Computed values

With r²SCAN, we obtain for Y substituting for Cd in CdTe (charge +1) a ⟨q_Bader⟩ over 3 Te atoms at 2.9 Å from the defect centre of -0.84 e, a Q_Te (Bader, single atom at r = 3.0 Å from the defect centre) of -0.84 e and a ⟨q_Bader⟩ over 11 Cd atoms at 4.7 Å from the defect centre of 0.60 e.